First-principles data

r2SCAN run on TiAl3 in I4/mmm, B trapped at a vacancy of Ti, B next to 5 Al and 3 Ti, host Al displaced off the lattice sites (remark: not checked against measurements; a site further from the vacancy may bind it more) finished: binding energy of interstitial boron to the vacancy excluding ZPE (positive for attraction) = 0.09 eV, ZPE-corrected binding energy of interstitial boron to the vacancy (positive for attraction) = 0.12 eV